First-principles data

Within strained cells' stresses (r2SCAN), Ca3HgO4 (Pmmn, orthorhombic) is found to have a longitudinal modulus used as AMSET input of 131 GPa.